Calculated properties

crystal	symmetry	functional	average volume per atom [Å³ per atom]
Ga5P3As2	Imm2	GFN1-xTB (tight binding)	23.0